crystal & symmetry & case & method & remark & result \\
\hline
Ba-doped, O-deficient tetragonal HfO2 (P42/nmc) with Ba on 3.12% of cation sites and compensating vacancies on 1.56% of O sites & - & on a (111) polar-phase template at +3% epitaxial strain, in its own energetically favored orientation, one Hf31BaO63 quasirandom configuration & GGA-PBEsol & not checked against measurements; the tetragonal cell is distorted, and is tetragonal only on average & mean optical dielectric constant 5.02 \\
diamond-cubic Ge & Fd-3m & Y on Ge's site, charge +1, Y relaxed off the site & r²SCAN & rough, as an atom is too loosely held to be harmonic; sensitive to a small gap between the defect's levels & radial force constant for the shortest Y–Ge contact (counting Ge atoms neighbouring Y or its unrelaxed site) 7.2 eV/Å²; longitudinal force constant between Y and the 2nd nearest of the Ge atoms neighboring it or its starting site 5.4 eV/Å²; radial force constant for the 3rd to 4th shortest Y–Ge contacts (counting Ge atoms neighbouring Y or its unrelaxed site) 5.1 eV/Å² \\
clean (001) face of TiSi2 in the C54 structure & - & surface Ti atom (bonded to 8 Si, and to F of the adsorbate; 0.1 Å above the adsorbate-free surface's top heavy atom; one of 2 alike) beside reacted F2 (split into 2 × F (on Ti)), θ = 0.64 nm⁻² & RPBE ΔSCF on r²SCAN+rVV10 geometries & its lab check passed, but had no case like this; the thin slab distorts; the surface is metastable, as it has a lower form; its calibration, in a metal, may not carry over; other products may be lower & Ti 2p3/2 core-level binding energy (CLBE, Fermi-level reference, aligned to one measured peak) 454.48 eV \\
chromium–silver neutral-atom pair in isolation & - & screened-to-unscreened ratio of the internuclear potential, for the lowest state found & scalar-relativistic r²SCAN & not checked against measurements & screening function φ(2 Å) 5.69e-05; screening function φ(2.2 Å) -0.000100; screening function φ(2.4 Å) -0.000175 \\
insertion RhCl(CO)2(g) + SiCl2(g) → Rh(SiCl3)(CO)2(g) & - & - & ωB97M-V//ωB97X-D3(BJ) & this method missed its lab check on transition metals' reaction enthalpies & heat of reaction ΔH at 298 K -218.9 kJ/mol; Gibbs free energy change for the reaction at 100 °C and 1 bar -151.0 kJ/mol; Gibbs free energy change for the reaction at 200 °C and 1 bar -132.1 kJ/mol; Gibbs free energy change for the reaction at 300 °C and 1 bar -113.3 kJ/mol; Gibbs free energy change for the reaction at 400 °C and 1 bar -94.6 kJ/mol \\
Ni-doped m-ZrO2 (P21/c), 3.12 cat% Ni, with 1.56% compensating O vacancies & - & fully relaxed, single Zr31NiO63 SQS & r²SCAN+rVV10 & - & average effective coordination number of Ni 4.9; mean interatomic distance from Ni to its bonded neighbors 2.056 angstrom; average effective coordination number of Zr 6.6; mean interatomic distance from Zr to its bonded neighbors 2.138 angstrom; average effective coordination number of O 3.4; mean interatomic distance from O to its bonded neighbors 2.138 angstrom \\
HCHO adsorbed on Si-terminated Mo3Si(110) & - & - & r²SCAN+rVV10//rev-vdW-DF2 & the same calculation in rev-vdW-DF2 missed its lab check & surface binding energy of the adsorbate, E_b (negative if bound) -1.38 eV; formation energy referenced to gas-phase CH4, H2O and H2 1.23 eV \\
(2×1) phase of H-covered Si(001) & - & band of the scissor of SiH2 bonded to two Si (one mode per cell) at the reacting site before the step H* + H* → H2(g) (with both atoms from the first of two neighbouring top atoms that aren't dimerised (SiH-H and GeH-H); each site atom also has an outer H), 2.4 nm² per periodic cell & GGA-PBEsol & not checked against measurements; rough, from few k-points & infrared band strength per cell, summed over the two in-plane axes 7.5 km/mol \\
the reaction acac* → CH3C(O)CHC(CH2)O* + H* on Al-terminated θ-CuAl2(001) & - & acac: acetylacetonate & harmonic transition-state theory on RPBE//rev-vdW-DF2 & the surface itself rearranges & log10 of the forward rate constant in s⁻¹ at 200 °C 1.3; log10 of the forward rate constant in s⁻¹ at 300 °C 3.3; log10 of the forward rate constant in s⁻¹ at 400 °C 4.6; common logarithm of the rate constant of the back reaction in s⁻¹ per site, at 300 °C and unit coverages 3.2 \\
Ru(0001)-(2×2) with 0.25 ML of O in hcp sites & - & B atom (bonded to 3 H, and to 3 Ru of the surface) of intact adsorbed BH3, θ = 0.99 nm⁻² & PBEsol ΔSCF on r²SCAN+rVV10 geometries & not checked against measurements; at best metastable, as a reacted form is lower & B 1s binding energy shift relative to B bonded to 3 H in gas-phase BH3, with the work function of the adsorbate-free surface added -4.25 eV \\
Sb-doped SiGe (F-43m, 8.7×10²⁰ cm⁻³, 3.7% of Si sites substituted) & - & ordered alloy supercell, periodic charge-neutral doping, pristine r2SCAN lattice constants, SOC not included & TASK on r²SCAN geometries & not checked against measurements & n/N_D 1 \\
interstitial H near the interface of amorphous Hf0.5Zr0.5O2 on amorphous SiO2 & - & 0.1 Å into the amorphous Hf0.5Zr0.5O2 from interface 1, bonded to 1 O at charge +1, bonded to 1 Hf at charge -1, Fermi level at the VBM of amorphous Hf0.5Zr0.5O2, against H2 molecules & HSE & one site in one model; includes a wider rearrangement of the stack; not converged with the cell's size; not checked against measurements & E^f (q = -1) 4.17 eV \\